| Compound | Symmetry | Method | Cell volume per atom [Å³ per atom] |
|---|---|---|---|
| La2Cu2Au3 | C2/m | DFT-r2SCAN | 20.9 |